Computed values

Q: What does r2SCAN+rVV10//rev-vdW-DF2 give for cyclo[CH₂CH₂CH₂CH₂CH₂CH₂CHCH](ads) on Rh(111) (remark: the same calculation in rev-vdW-DF2 missed its lab check on binding energies; the slab's lower magnetic state isn't used)?
A: The adsorption Gibbs free energy ΔG_ads(T, p) at T = 200 °C and p = 10 Pa, harmonic approximation is -0.71 eV, the adsorption Gibbs free energy ΔG_ads(T, p) at T = 300 °C and p = 10 Pa, harmonic approximation is -0.43 eV and the adsorption Gibbs free energy ΔG_ads(T, p) at T = 400 °C and p = 10 Pa, harmonic approximation is -0.15 eV.

Task: estimate the RPBE//rev-vdW-DF2 result for MoF₄ adsorbed on the Si-terminated (112) surface of tetragonal MoSi₂ (remark: the same calculation in rev-vdW-DF2 missed its lab check on binding energies; some starts fell apart, so it may be short-lived).
Answer: adsorption Gibbs free energy ΔG_ads(T, p) at T = 200 °C and p = 10 Pa, harmonic approximation -0.44 eV, adsorption Gibbs free energy ΔG_ads(T, p) at T = 300 °C and p = 10 Pa, harmonic approximation -0.15 eV and adsorption Gibbs free energy ΔG_ads(T, p) at T = 400 °C and p = 10 Pa, harmonic approximation 0.14 eV

Q: What does RPBE//rev-vdW-DF2 give for the HCHO adsorbate on Mo(110) (remark: the same calculation in rev-vdW-DF2 missed its lab check on binding energies)?
A: The adsorption Gibbs free energy ΔG_ads(T, p) at T = 200 °C and p = 10 Pa, harmonic approximation is -0.29 eV, the adsorption Gibbs free energy ΔG_ads(T, p) at T = 300 °C and p = 10 Pa, harmonic approximation is -0.03 eV and the adsorption Gibbs free energy ΔG_ads(T, p) at T = 400 °C and p = 10 Pa, harmonic approximation is 0.23 eV.

Task: estimate the RPBE//rev-vdW-DF2 result for CHICO adsorbed on Ru(0001) (remark: the same calculation in rev-vdW-DF2 missed its lab check on binding energies; some starts fell apart, so it may be short-lived).
Answer: adsorption Gibbs free energy ΔG_ads(T, p) at T = 200 °C and p = 10 Pa, harmonic approximation -0.40 eV, adsorption Gibbs free energy ΔG_ads(T, p) at T = 300 °C and p = 10 Pa, harmonic approximation -0.10 eV and adsorption Gibbs free energy ΔG_ads(T, p) at T = 400 °C and p = 10 Pa, harmonic approximation 0.19 eV